1. As2 Au3 Cu3 (Fmmm, No. 69): optB88-vdW (remark: doubtful: the cell and its end members may not have kept one structure) alloy formation enthalpy from the Pm-3m parent compounds Cu3As and Au3As -7.780 meV/atom